Calculated properties

HSE predicts that the (100) surface of CuBiO3 (Pnma) (9.9 Å thick film) has a work function of 5.52 eV.

r²SCAN predicts that a neutral Al vacancy defect in Au7CuAl2 (I4/mmm) (30-atom cell, chemical potentials of the pure elements) has a formation energy of 1.47 eV.

r²SCAN0 gives Zr8PdPt7Sn2Ge2Si4 (Cm) a calculated band gap of 2.19 eV.

r²SCAN gives BV2 (P-3m1) a lattice constant a of 2.934 Å, a lattice constant c of 4.561 Å, a density of 5.504 g/cm³, a mean distance to the nearest neighbour of 2.101 Å and a mean distance from B to its 6 nearest neighbours of 2.101 Å.

GGA-PBEsol gives the (001) surface of Sn2HgBi2 (P-1) (5.7 Å thick film) a surface energy of 0.62 J/m2.

GGA-PBEsol predicts that a neutral Te vacancy defect (site 6 of 6) in Hg5ZnTe6 (P3m1) (48-site supercell) has a calculated gap between filled and empty levels of 0.000 eV.

HSE predicts that a neutral Y-on-Zn antisite in Y3Zn2Si4 (C2/m) (27-site supercell) has a density of states within about 0.4 eV of the Fermi level of 0.280 states/eV per atom.

CHGNet 0.3.0 (machine-learned potential) gives the (110) surface of GdHg (Pm-3m) (10.4 Å thick film) a surface energy of 0.44 J/m2.

r²SCAN predicts that Y2Cu2Te (P-6m2) has a density of states within about 0.4 eV of the Fermi level of 0.614 states/eV per atom.

r²SCAN predicts that the (110) surface of HfRhCuZn (F-43m) (6.6 Å thick film) has a density of states within about 0.2 eV of the Fermi level of 0.643 states/eV per atom.

HISS gives Y4Ag2ZnAl (R-3m) a calculated band gap of 0.00 eV.

HSEsol gives the (100) surface of Ni3B (Cmcm) (5.4 Å thick film) a density of states within about 0.2 eV of the Fermi level of 0.415 states/eV per atom.

N12-SX predicts that the (010) surface of RbGaP (C2/m) (5.9 Å thick film) has an electron affinity of 1.85 eV.

GW (G₀W₀@r²SCAN) gives a Te-on-Cl substitution in CdC4N2H4Cl2 (C2/m) (on 1 of 4 sublattice sites) a calculated gap between filled and empty levels of 2.223 eV.

GGA-PBEsol gives the (110) surface of CeAl (Cmcm) (14.4 Å thick film) a surface energy of 1.28 J/m2.

PET-OMat-S (machine-learned potential) gives La2Ni2Sn (P4/mbm) (remark: without LO-TO splitting) a highest zone-center phonon of 146 cm-1.

r²SCAN gives the (11-20) surface of InGa3N2As2 (R3m) (9.1 Å film) a surface energy of -0.09 J/m2.

r²SCAN gives the (11-20) surface of RbAmO2F2 (R-3m) (8.5 Å thick film) a magnetic moment of 0.67 μB/atom.

DFT-LDA gives a thin film exposing the (11-20) face of Rb2YScS4 (roughly 8 Å in thickness, outermost Rb sites occupied by Cs) an ionization potential of 4.57 eV.

GGA-PBEsol predicts that Ra2Sn (Fm-3m) (remark: doubtful) has a density of states within about 0.2 eV of the Fermi level of 0.399 states/eV per atom.

GGA-PBEsol predicts that Ti9Al4Ga2 (Cm) has a density of 4.726 g/cm³, a mean distance to the nearest neighbour of 2.659 Å, a lattice constant a of 7.689 Å, a lattice constant b of 13.34 Å, a lattice constant c of 5.301 Å and a β of the conventional cell of 118.8 °.

GGA-PBEsol gives the (010) surface of Zr2CrN3 (Immm) (4.5 Å thick film) a mean distance to the nearest neighbour of 2.142 Å, a distance between the film's outermost nuclei of 2.725 Å and a shortest distance between two atoms of 2.132 Å.

HSE gives the (100) surface of YNbN2 (Pnma) (11.2 Å thick film) (remark: doubtful: this k-mesh is coarse for a metal) a work function of 3.87 eV.

r²SCAN+rVV10 gives a neutral Pt vacancy defect in FePt2Ga (I4/mmm) (32-site supercell) a density of states within about 0.4 eV of the Fermi level of 0.466 states/eV per atom, a spin polarisation near the Fermi level of -50.40 %, a net spin moment of the cell of 28.09 μB and a largest spin moment on one atom of 3.362 μB.